Compound  System  Theory  Result
Be-Si codoped zincblende GaN with 16.7% and 16.7% of the cations replaced, respectively  stress-free, one quasi-random Ga32Be8Si8N48 cell  r2SCAN+rVV10  CN_eff(Ga) 3.9; mean bond distance of Ga to its bonded neighbours 1.931 angstrom; CN_eff(Si) 4.0; mean bond distance of Si to its bonded neighbours 1.765 angstrom; CN_eff(Be) 3.8; mean bond distance of Be to its bonded neighbours 1.789 angstrom
zinc blende GaN with Be on 4.17% of the cation sites and Sn on 4.17% of the cation sites  stress-free, one quasi-random Ga44Be2Sn2N48 cell  r2SCAN+rVV10  CN_eff(Ga) 4.0; mean bond distance of Ga to its bonded neighbours 1.944 angstrom; CN_eff(Sn) 4.0; mean bond distance of Sn to its bonded neighbours 2.045 angstrom; CN_eff(Be) 4.0; mean bond distance of Be to its bonded neighbours 1.822 angstrom
layered hexagonal (held flat) GaN with Mg on 8.33% of the cation sites and Hf on 8.33% of the cation sites  clamped to the wurtzite phase's (0001) plane at -2% biaxial strain, one quasi-random Ga40Mg4Hf4N48 cell  r2SCAN+rVV10  CN_eff(Ga) 3.1; mean bond distance of Ga to its bonded neighbours 1.827 angstrom; CN_eff(Mg) 3.4; mean bond distance of Mg to its bonded neighbours 1.954 angstrom; CN_eff(Hf) 3.9; mean bond distance of Hf to its bonded neighbours 2.001 angstrom
wurtzite-type GaN with zinc substituted on 25% and tin on 25% of the cation sites  stress-free, one quasi-random Ga24Zn12Sn12N48 cell  r2SCAN+rVV10  CN_eff(Ga) 3.9; mean bond distance of Ga to its bonded neighbours 1.954 angstrom; CN_eff(Zn) 3.9; mean bond distance of Zn to its bonded neighbours 2.029 angstrom; CN_eff(Sn) 3.9; mean bond distance of Sn to its bonded neighbours 2.057 angstrom